{"compound": "CO on an initially clean (100) surface of ZrN", "system": "adsorbed without dissociation, 0.73/nm²", "method": "r2SCAN+rVV10", "remark": "this method missed its lab check; the program warned about an electronic state", "adsorbate binding energy Eb (more negative = stronger binding) [eV]": -1.27}
{"compound": "Pt(CH2CHCH2)2 + CH3SH → Pt(CH2CHCH2)(CH3S) + CH3CHCH2 (gas-phase protonolysis)", "method": "PBE0-D3(BJ)//ωB97X-D3(BJ)", "remark": "the same calculation in ωB97M-V missed its lab check on transition metals' reaction enthalpies", "ΔH of reaction at 298 K [kJ/mol]": -10.6}
{"compound": "dissociation of adsorbed CH3CNHCH3 into adsorbed CH3CNHCH2 and H on the Co/Si-terminated CoSi2(110) surface", "method": "optB88-vdW//rev-vdW-DF2", "remark": "the same calculation in rev-vdW-DF2 missed its lab check", "energy barrier for the surface reaction from the adsorbed initial state [eV]": 0.95}
{"compound": "clean wz-ZnO(10-10) surface", "system": "C atom (in C6H14N; bonded to 3 H and C; one of 4 alike) of the adsorbed product of the step SiH3* → SiH2* + H* (earlier: SiH3(NiPr2) dissociates at its bond to NiPr2), areal coverage of 0.75 per square nanometer", "method": "PBEsol ΔSCF on r2SCAN+rVV10 geometries", "remark": "its lab check passed, but had no case like this; the product may have lower forms", "binding energy Eb of the carbon 1s level with respect to the vacuum level of the surface without adsorbates (calibrated to one measured line) [eV]": 289.28}
{"compound": "SiH2I2 + HN(CH3)2 → SiH2IN(CH3)2 + HI (gas-phase protonolysis)", "method": "collision-limit rate theory on ωB97M-V//ωB97X-D3(BJ)", "remark": "this method missed its lab check on rates; no saddle was found, and the real rate may be far lower", "base-10 logarithm of an upper limit to the limiting high-pressure rate constant k∞ in cm³ molecule⁻¹ s⁻¹ at 100 °C": -10.9, "base-10 logarithm of an upper limit to the limiting high-pressure rate constant k∞ in cm³ molecule⁻¹ s⁻¹ at 200 °C": -10.8, "base-10 logarithm of an upper limit to the limiting high-pressure rate constant k∞ in cm³ molecule⁻¹ s⁻¹ at 300 °C": -10.8, "base-10 logarithm of an upper limit to the limiting high-pressure rate constant k∞ in cm³ molecule⁻¹ s⁻¹ at 400 °C": -10.7}
{"compound": "bulk SnF4 crystal", "space_group": "I4/mmm", "system": "etch reaction SnF4(s) + 2 C2H6(g) → SnF2(C2H5)2(g) + 2 HF(g)", "method": "HSE06-D3(BJ)//r2SCAN+rVV10", "remark": "only r2SCAN+rVV10 has a lab check's verdict", "ΔE_overall per atom removed [eV]": 2.56}
{"compound": "an O vacancy with added N near the interface of amorphous HfO2 on amorphous SiO2", "system": "0.3 Å into the amorphous HfO2 from interface 1", "method": "DFT-r2SCAN", "remark": "one site in one model; a metastable level in HSE06; the glass itself may hold the carrier; the same calculation in HSE06 missed its lab check", "+1/0 CTL referenced to the VBM of amorphous HfO2 [eV]": 0.70, "0/-1 CTL referenced to the VBM of amorphous HfO2 [eV]": 0.83}
{"compound": "Si30C10O55H30 supercell representing OSG (SiCOH) with 1 terminal methyl per 3 Si", "system": "reaction Si-O + CH3OH → Si-OCH3 + H-O of one molecule with one Si-O bond, for cleavage of one 1.62 Å bond selected for a low transition-state energy, where the attacked Si has 4 O neighbors and the departing O has 2 Si neighbors, with an Si–O–Si angle of 122°", "method": "PBE0-D3(BJ) on r2SCAN+rVV10 geometries", "remark": "the glass is a bond-switching model", "theoretical Γ-point band gap of the cell before the molecule is introduced [eV]": 8.08, "theoretical Γ-point electronic gap of the cell in the initial state (molecule in place, not yet reacted) [eV]": 7.02, "theoretical Γ-point band gap of the product supercell [eV]": 8.08}
{"compound": "a-Al2O3/β-Ga2O3(-201)", "system": "O atom (bonded to 3 Al at 1.77 to 1.92 Å; 3.2 Å from the defect's centre; 3.2 Å into the amorphous Al2O3 from the interface) at an O vacancy with added H (charge +1; 0.9 Å into the amorphous Al2O3 from the interface) in a stack", "method": "PBEsol ΔSCF on HSE06 geometries", "remark": "atoms' shifts narrowly missed their lab check; one small model of the interface; the glass has partly ordered", "ΔEB(O 1s) relative to the same atom in the defect-free system [eV]": 0.59, "initial-state O 1s binding energy shift relative to the same atom in the defect-free structure [eV]": 0.62, "screening part of the defect-induced O 1s core-level shift (same atom, with vs. without the defect) [eV]": -0.03}
{"compound": "Mo3Si (trimolybdenum silicide)", "space_group": "Pm-3n, no. 223", "system": "bound P–vacancy pair, with the vacancy on the Si site,, P adjacent to 12 Mo, relative to the defect-free crystal and gas-phase P2, pure Si as reservoir for the removed Si", "method": "RPBE on rescaled r2SCAN geometries", "remark": "not checked against measurements", "energy of solution ΔE_sol (ZPE not included) [eV]": -0.04, "zero-point-corrected dissolution energy (zero-point term from r²SCAN) [eV]": -0.02}
{"compound": "amorphous 3:1:2 indium-gallium-zinc oxide", "system": "O atom (bonded to 1 In, 1 Ga and 1 Zn; 3.14 Å from the defect) at an O vacancy holding one H (charge -1; as H on metal; the missing O was bonded to 1 In and 2 Zn; nearest metals Zn at 1.8 Å, In at 1.9 Å, Zn at 1.9 Å, In at 3.1 Å and Ga at 3.5 Å)", "method": "LAK on r2SCAN geometries", "remark": "such values missed their lab check; a learned potential made the glass; it may ionize in a larger cell; metals trap two of the electrons, and in HSE06 such forms are almost never as stable as charge +1", "¹⁷O QCC (C_Q) [MHz]": 4.86}
{"compound": "gas-phase dissociative electron attachment e⁻ + Mg(OH)(dmap) → Mg(dmap) + OH⁻", "system": "dmap: 1-dimethylamino-2-propoxo", "method": "ωB97M-V//ωB97X-D3(BJ)", "remark": "not checked against measurements", "0 K thermochemical limit for the reaction [eV]": 3.29}